Computed values

Compound	System	Method	Remark	+2/+1 CTL referenced to the VBM of amorphous HfO2 [eV]	+1/0 CTL referenced to the VBM of amorphous HfO2 [eV]
near-interfacial V_O in an amorphous HfO2/SiO2 bilayer, both layers amorphous	within non-crystalline SiO2, 1.5 Å from interface no. 1	TASK	one site in one model; a metastable level in HSE06; the same calculation in HSE06 missed its lab check	3.33	2.49